{"compound": "gaseous Se(NH2)2", "method": "PBE0-D3(BJ)", "Se-N distance (centre to ligand) [Å]": 1.830, "intrinsic atomic orbital charge on the central Se [e]": 0.46, "Bader charge on the central Se [e]": 0.75}